DFT results

At the PBEsol ΔSCF on r²SCAN+rVV10 geometries level, a Ru atom (in C12H13Ru; bonded to 8 C, and to 3 Ru of the surface) of reacted (benzene)(1,3-cyclohexadiene)ruthenium (split into C12H13Ru (on Ru) and H (on Ru)) on pristine Ru(0001) (0.99 nm⁻² coverage) (remark: its lab check passed, but had no case like this; other products may be lower; less sure for a transition metal in a compound) shows a core-level Ru 3d5/2 binding energy (from the Fermi level, calibrated to one measured line) of 280.05 eV and a core-level Ru 3d5/2 binding-energy shift (relative to the substrate's own line) of 0.06 eV.